{"formula": "Ti(OiPr)4 adsorbed on bare Al(111)", "case": "adsorbed without dissociation, 0.69/nm²", "xc": "r²SCAN+rVV10", "remark": "some Bader basins are ill defined", "Q_Bader(adsorbate), net [e]": -0.80}
{"formula": "AlCl3 on Al3Ta(110) with Al termination and an I precoverage of 5.7 per nm²", "case": "slab area 1.4 × 10⁻¹⁴ cm² per cell", "xc": "rev-vdW-DF2", "adsorbate net charge from Bader charge analysis [e]": -0.14, "adsorption-induced work function change [eV]": 0.47, "highest-frequency harmonic mode of the adsorbate [1/cm]": 559}
{"formula": "CCCC(CF)O adsorbed on Al/Cu-terminated η2-CuAl(001) (axes b < c < a)", "xc": "rev-vdW-DF2", "remark": "the surface itself rearranges", "adsorbate net charge from Bader charge analysis [e]": -3.49, "adsorption-induced work function change at a coverage of one adsorbate per 1.23 nm² [eV]": 0.86, "highest-frequency harmonic mode of the adsorbate [1/cm]": 1813}
{"formula": "HCOOH adsorbed on Ru(0001) precovered with 4.9 C2H5 per nm²", "case": "1.02 nm² cell", "xc": "rev-vdW-DF2", "remark": "the layer has a lower arrangement that the search missed; the search may have missed a lower arrangement of the layer", "adsorbate net charge from Bader charge analysis [e]": -0.14, "adsorption-induced work function change [eV]": -0.23, "highest-frequency harmonic mode of the adsorbate [1/cm]": 2965}
{"formula": "Zr(NMe2)4 adsorbed on clean Cu(100)", "case": "adsorbed without dissociation, 0.99/nm²", "xc": "r²SCAN+rVV10", "Q_Bader(adsorbate), net [e]": 0.01, "work function change upon adsorption [eV]": -1.41}
{"formula": "NiCp(NO) adsorbed on Si-terminated NiSi2(111) precovered with 5.2 I per nm²", "case": "slab area 1.15 × 10⁻¹⁴ cm² per cell", "xc": "rev-vdW-DF2", "remark": "an adsorbed state may be short-lived", "adsorbate net charge from Bader charge analysis [e]": -0.98, "adsorption-induced work function change [eV]": -0.33, "highest-frequency harmonic mode of the adsorbate [1/cm]": 3169}
{"formula": "hexafluoroacetylacetone (enol) adsorbed on hydroxylated wurtzite ZnO(0001), with 5.6 bridging OH per nm²", "case": "adsorbed without dissociation, 0.92/nm²", "xc": "r²SCAN+rVV10", "remark": "the slab has an unscreened polarization field; a bond of the surface opens", "Q_Bader(adsorbate), net [e]": -0.34, "ΔE_vac on adsorption [eV]": 1.72}
{"formula": "Ni(CH3NC(CH3)NCH2)(Me-amd) adsorbed on Ni/Si-terminated NiSi(010) (axes b < a < c)", "case": "Me-amd: N,N'-dimethylacetamidinate", "xc": "rev-vdW-DF2", "remark": "the surface itself rearranges", "adsorbate net charge from Bader charge analysis [e]": -1.78, "adsorption-induced work function change at a coverage of one adsorbate per 1.73 nm² [eV]": -1.41, "highest-frequency harmonic mode of the adsorbate [1/cm]": 3081}
{"formula": "SiMe4 adsorbed on α-cristobalite SiO2(101) with 4.9 F per nm²", "case": "adsorbed without dissociation, 0.61/nm²", "xc": "r²SCAN+rVV10", "Q_Bader(adsorbate), net [e]": 0.02, "ΔE_vac on adsorption [eV]": -0.09}
{"formula": "OH adsorbed on Si-terminated IrSi(011) (axes b < a < c) precovered with 5.1 OH per nm²", "case": "1.57 nm² cell", "xc": "rev-vdW-DF2", "remark": "the layer rearranges into a higher form than its reference, and a lower one may exist", "adsorbate net charge from Bader charge analysis [e]": -0.80, "adsorption-induced work function change [eV]": -0.02, "highest-frequency harmonic mode of the adsorbate [1/cm]": 3426}
{"formula": "Al(CH3CH(CH2)CH3)3 adsorbed on Al/Ni-terminated NiAl(110) precovered with 1.8 dmap per nm²", "case": "1.64 nm² cell, dmap: 1-dimethylamino-2-propoxide", "xc": "rev-vdW-DF2", "adsorbate net charge from Bader charge analysis [e]": -0.04, "adsorption-induced work function change [eV]": 0.09, "highest-frequency harmonic mode of the adsorbate [1/cm]": 2997}
{"formula": "adsorbed N atom on the (111) surface of Ir precovered with 1.9 CF3C(O)CHC(O)CF3 per nm²", "case": "1.61 nm² cell, hfac: hexafluoroacetylacetonate", "xc": "rev-vdW-DF2", "adsorbate net charge from Bader charge analysis [e]": -0.73, "adsorption-induced work function change [eV]": 0.02, "highest-frequency harmonic mode of the adsorbate [1/cm]": 539}
{"formula": "AlCl3 adsorbed on (110)-oriented IrAl with Al/Ir termination after predeposition of 15.6 Ir atoms/nm²", "case": "slab area 1.02 × 10⁻¹⁴ cm² per cell", "xc": "rev-vdW-DF2", "remark": "an adsorbed state may be short-lived", "adsorbate net charge from Bader charge analysis [e]": 0.28, "adsorption-induced work function change [eV]": 0.40, "highest-frequency harmonic mode of the adsorbate [1/cm]": 517}
{"formula": "Al(C2H5)3 adsorbed on the Cl-precovered (4.4 nm⁻²), Al/Co-terminated CoAl(110) surface", "case": "slab area 0.91 × 10⁻¹⁴ cm² per cell", "xc": "rev-vdW-DF2", "remark": "the layer rearranges into a higher form than its reference, and a lower one may exist; an adsorbed state may be short-lived; it may split as it lands", "adsorbate net charge from Bader charge analysis [e]": 0.26, "adsorption-induced work function change [eV]": 0.00, "highest-frequency harmonic mode of the adsorbate [1/cm]": 3025}
{"formula": "SiH3 adsorbed on Si-terminated C54-TiSi2(111) precovered with 3.9 (Cp) per nm²", "case": "1.82 nm² cell", "xc": "rev-vdW-DF2", "remark": "the surface itself rearranges; the layer has a lower arrangement that the search missed", "adsorbate net charge from Bader charge analysis [e]": -0.58, "adsorption-induced work function change [eV]": -0.03, "highest-frequency harmonic mode of the adsorbate [1/cm]": 2132}
{"formula": "HCOO* on Cl-precovered Mo(321), 7.2 Cl nm⁻²", "case": "slab area 1.11 × 10⁻¹⁴ cm² per cell", "xc": "rev-vdW-DF2", "adsorbate net charge from Bader charge analysis [e]": -0.65, "adsorption-induced work function change [eV]": -0.34, "highest-frequency harmonic mode of the adsorbate [1/cm]": 2976}